First-principles data

We ran r2SCAN+rVV10 on KHg(NO3)Br2 (P6_3/mmc, hexagonal) and found that its enthalpy of formation is -0.84 eV atom⁻¹.
When Li2BaTe2 (P-3m1, trigonal) is calculated with DD-RSH-CAM with spin-orbit coupling, the computed band gap Eg is 3.15 eV.
When NbTe5 (Cmcm) is calculated with r2SCAN+D4, the enthalpy of formation is -0.26 eV atom⁻¹.
We ran r2SCAN on LaRh (Cmcm, orthorhombic) and found that its net magnetization is 0.00 μ_B/atom.
When Sc2TiN3 (I4/mmm, tetragonal) is calculated with r2SCAN, the elongation of the Wulff shape is 1, the flatness of the minimum-surface-energy crystal shape is 1.02, the weighted surface energy of the Wulff shape is 1.307 J m⁻², the E_f of a 5 nm nanoparticle is -1.953 eV atom⁻¹ and the sphericity of the Wulff shape is 0.81.
We ran r2SCAN on TiTaAlC (P-3m1, trigonal) and found that its modulus of elasticity in shear is 128 GPa and its E is 309 GPa.
When MgInGaTe4 (I-4) is calculated with HSE06+D3, the net magnetization is 0.00 μ_B/atom.
When Ag2ZnSiTe4 (I-4, tetragonal) is calculated with r2SCAN, quasi-harmonic to first order, the c-axis CTE at 300 K (r2SCAN) is -1.6 ppm/°C.